Computed values

Compound	System	Theory	Remark	Result
C on O's site with added F near the interface of amorphous SiO2 on amorphous InGaZnO4 (model 2)	3.7 Å into the amorphous InGaZnO4 from interface 1	TASK	one site in one model; one charge is only metastable; includes a wider rearrangement of the stack; an unsure charge correction; the same calculation in HSE06 missed its lab check	transition level above valence band of amorphous InGaZnO4 (+5/+4) 3.69 eV
N_O point defect close to the interface of amorphous Al₂O₃ on amorphous InGaZnO₄	in the amorphous InGaZnO₄, 0.6 Å away from interface 2	TASK	one site in one model; a metastable level in HSE06; includes a wider rearrangement of the stack; an unsure charge correction; its depth differs with its charge; the same calculation in HSE06 missed its lab check	transition level above valence band of amorphous InGaZnO4 (+5/+4) 1.45 eV; transition level above valence band of amorphous InGaZnO4 (+4/+3) 1.35 eV